Q: What does GGA-PBEsol give for rhombohedral TlSbSe₂ (space group R3̄m)?
A: The C44 is 33.75 GPa, the polycrystalline Poisson's ratio ν (Hill average) is 0.271, the longitudinal acoustic velocity (polycrystalline average) is 3.233 km s⁻¹, the polycrystalline shear wave velocity is 1.812 km s⁻¹ and the elastic Debye temperature θ_D is 198.9 K.

Q: What does PET-OMat-S (machine-learned potential) give for Mn2Fe3Ni3 (space group R-3m)?
A: The C44 is 99.37 GPa, the polycrystalline Poisson's ratio ν (Hill average) is 0.144, the longitudinal acoustic velocity (polycrystalline average) is 5.404 km s⁻¹, the polycrystalline shear wave velocity is 3.486 km s⁻¹ and the elastic Debye temperature θ_D is 518.9 K.

Task: estimate the Stillinger-Weber (force field) result for trigonal Zn₃Hg₃S₄Te₂ (space group P3m1).
Answer: C44 21.25 GPa, polycrystalline Poisson's ratio ν (Hill average) 0.367, longitudinal acoustic velocity (polycrystalline average) 4.175 km s⁻¹, polycrystalline shear wave velocity 1.915 km s⁻¹ and elastic Debye temperature θ_D 220.3 K

Task: estimate the MACE-MPA-0 (machine-learned potential) result for InGa2 (space group I4/mmm) (remark: doubtful: it relaxed to a cell whose proportions differ from the given one's by over 8%).
Answer: C44 8.09 GPa, polycrystalline Poisson's ratio ν (Hill average) 0.444, longitudinal acoustic velocity (polycrystalline average) 2.850 km s⁻¹, polycrystalline shear wave velocity 0.904 km s⁻¹ and elastic Debye temperature θ_D 109.7 K

Q: What does MACE-MPA-0 (machine-learned potential) give for tetragonal SrPtGa₆ (space group P4/mmm)?
A: The C44 is 30.62 GPa, the polycrystalline Poisson's ratio ν (Hill average) is 0.302, the longitudinal acoustic velocity (polycrystalline average) is 3.752 km s⁻¹, the polycrystalline shear wave velocity is 1.997 km s⁻¹ and the elastic Debye temperature θ_D is 243.4 K.

Q: What does PET-OMat-S (machine-learned potential) give for tetragonal MnFe₂Pt₂Co₅ (space group P4mm)?
A: The C44 is 122.9 GPa, the polycrystalline Poisson's ratio ν (Hill average) is 0.310, the longitudinal acoustic velocity (polycrystalline average) is 4.957 km s⁻¹, the polycrystalline shear wave velocity is 2.601 km s⁻¹ and the elastic Debye temperature θ_D is 375.6 K.

Q: What does EAM (force field) give for Ta3Ag2 (space group I4/mmm) (remark: doubtful: it relaxed to a cell whose proportions differ from the given one's by over 8%)?
A: The C44 is 73.95 GPa, the polycrystalline Poisson's ratio ν (Hill average) is 0.350, the longitudinal acoustic velocity (polycrystalline average) is 3.818 km s⁻¹, the polycrystalline shear wave velocity is 1.833 km s⁻¹ and the elastic Debye temperature θ_D is 232.9 K.

Q: What does PET-OMat-S (machine-learned potential) give for hexagonal Sc₂InSe (space group P6₃/mmc)?
A: The C44 is 45.80 GPa, the polycrystalline Poisson's ratio ν (Hill average) is 0.307, the longitudinal acoustic velocity (polycrystalline average) is 4.530 km s⁻¹, the polycrystalline shear wave velocity is 2.391 km s⁻¹ and the elastic Debye temperature θ_D is 280.5 K.

Q: What does EAM (force field) give for Mo5Al2 (space group R-3m)?
A: The C44 is 65.62 GPa, the polycrystalline Poisson's ratio ν (Hill average) is 0.312, the longitudinal acoustic velocity (polycrystalline average) is 5.739 km s⁻¹, the polycrystalline shear wave velocity is 2.998 km s⁻¹ and the elastic Debye temperature θ_D is 392.9 K.

Q: What does PET-OMat-S (machine-learned potential) give for tetragonal BeMgO₂ (space group I4̄2d)?
A: The C44 is 121.1 GPa, the polycrystalline Poisson's ratio ν (Hill average) is 0.295, the longitudinal acoustic velocity (polycrystalline average) is 9.197 km s⁻¹, the polycrystalline shear wave velocity is 4.963 km s⁻¹ and the elastic Debye temperature θ_D is 784.1 K.

Task: estimate the MACE-MPA-0 (machine-learned potential) result for tetragonal AuAl₈ (space group I4/mmm).
Answer: C44 16.23 GPa, polycrystalline Poisson's ratio ν (Hill average) 0.395, longitudinal acoustic velocity (polycrystalline average) 4.920 km s⁻¹, polycrystalline shear wave velocity 2.051 km s⁻¹ and elastic Debye temperature θ_D 271.6 K

Q: What does MACE-MPA-0 (machine-learned potential) give for tetragonal titanium orthosilicate (space group I4̄m2)?
A: The C44 is 101.4 GPa, the polycrystalline Poisson's ratio ν (Hill average) is 0.314, the longitudinal acoustic velocity (polycrystalline average) is 9.302 km s⁻¹, the polycrystalline shear wave velocity is 4.842 km s⁻¹ and the elastic Debye temperature θ_D is 740.6 K.

Q: What does MACE-MPA-0 (machine-learned potential) give for tetragonal Zr₂CrAg (space group P4/mmm) (remark: doubtful: it relaxed to a cell whose proportions differ from the given one's by over 8%)?
A: The C44 is 33.34 GPa, the polycrystalline Poisson's ratio ν (Hill average) is 0.336, the longitudinal acoustic velocity (polycrystalline average) is 4.239 km s⁻¹, the polycrystalline shear wave velocity is 2.106 km s⁻¹ and the elastic Debye temperature θ_D is 264.5 K.

Q: What does r2SCAN meta-GGA give for tetragonal Ca₂MgAsN (space group P4/mmm)?
A: The C44 is 67.30 GPa, the polycrystalline Poisson's ratio ν (Hill average) is 0.171, the longitudinal acoustic velocity (polycrystalline average) is 6.833 km s⁻¹, the polycrystalline shear wave velocity is 4.306 km s⁻¹ and the elastic Debye temperature θ_D is 527.3 K.

Q: What does PET-OMat-S (machine-learned potential) give for tetragonal ReIr₈ (space group I4/mmm)?
A: The C44 is 253.8 GPa, the polycrystalline Poisson's ratio ν (Hill average) is 0.241, the longitudinal acoustic velocity (polycrystalline average) is 5.286 km s⁻¹, the polycrystalline shear wave velocity is 3.089 km s⁻¹ and the elastic Debye temperature θ_D is 417.7 K.

Q: What does vdW-DF2 give for cubic IrSi₂ (space group Fm3̄m)?
A: The C44 is 21.39 GPa, the polycrystalline Poisson's ratio ν (Hill average) is 0.434, the longitudinal acoustic velocity (polycrystalline average) is 4.435 km s⁻¹, the polycrystalline shear wave velocity is 1.516 km s⁻¹ and the elastic Debye temperature θ_D is 200.0 K.

Q: What does MACE-MPA-0 (machine-learned potential) give for trigonal In₄NP₂As (space group P3m1)?
A: The C44 is 19.57 GPa, the polycrystalline Poisson's ratio ν (Hill average) is 0.334, the empirically estimated Vickers hardness is 3.616 GPa, the longitudinal acoustic velocity (polycrystalline average) is 4.306 km s⁻¹, the polycrystalline shear wave velocity is 2.148 km s⁻¹ and the elastic Debye temperature θ_D is 247.4 K.

Q: What does GGA-PBEsol give for hexagonal CsGeSb (space group P6₃mc)?
A: The C44 is 17.92 GPa, the polycrystalline Poisson's ratio ν (Hill average) is 0.259, the longitudinal acoustic velocity (polycrystalline average) is 3.083 km s⁻¹, the polycrystalline shear wave velocity is 1.759 km s⁻¹ and the elastic Debye temperature θ_D is 177.4 K.

Task: estimate the PET-OMAD-S (machine-learned potential) result for Ta5NbC3 (space group P31m).
Answer: C44 84.84 GPa, polycrystalline Poisson's ratio ν (Hill average) 0.297, longitudinal acoustic velocity (polycrystalline average) 5.096 km s⁻¹, polycrystalline shear wave velocity 2.739 km s⁻¹ and elastic Debye temperature θ_D 381.1 K

Task: estimate the SevenNet-0 (machine-learned potential) result for tetragonal Nb₇Mo (space group P4/mmm).
Answer: C44 2.70 GPa, polycrystalline Poisson's ratio ν (Hill average) 0.475, longitudinal acoustic velocity (polycrystalline average) 4.878 km s⁻¹, polycrystalline shear wave velocity 1.062 km s⁻¹ and elastic Debye temperature θ_D 137.9 K

Q: What does SevenNet-0+D3(BJ) (machine-learned potential) give for rhombohedral Sr₂TeI₂ (space group R3̄m)?
A: The C44 is 6.94 GPa and the polycrystalline Poisson's ratio ν (Hill average) is 0.298.

Task: estimate the SG4 result for trigonal PbHg₂STe₂ (space group P3m1).
Answer: C44 12.45 GPa, polycrystalline Poisson's ratio ν (Hill average) 0.325, longitudinal acoustic velocity (polycrystalline average) 2.401 km s⁻¹, polycrystalline shear wave velocity 1.222 km s⁻¹ and elastic Debye temperature θ_D 128.3 K

Q: What does PET-MAD-S 1.6 (machine-learned potential) give for tetragonal Sc₂ZnSb₄ (space group P4̄m2)?
A: The C44 is 30.34 GPa, the polycrystalline Poisson's ratio ν (Hill average) is 0.302, the longitudinal acoustic velocity (polycrystalline average) is 3.966 km s⁻¹, the polycrystalline shear wave velocity is 2.112 km s⁻¹ and the elastic Debye temperature θ_D is 243.1 K.

Task: estimate the GGA-PBEsol result for cubic Sr₂UMgO₆ (space group Fm3̄m).
Answer: C44 54.65 GPa, polycrystalline Poisson's ratio ν (Hill average) 0.290, longitudinal acoustic velocity (polycrystalline average) 5.546 km s⁻¹, polycrystalline shear wave velocity 3.013 km s⁻¹ and elastic Debye temperature θ_D 417.8 K